Simulation summary

compound & symmetry & functional & heat of fusion per volume of the cold crystal [kJ/cm³] \\
\hline
Cu$_{5}$Be$_{3}$Zn$_{2}$ & P4/mmm & PET-MAD corrected by r2SCAN & 1.95 \\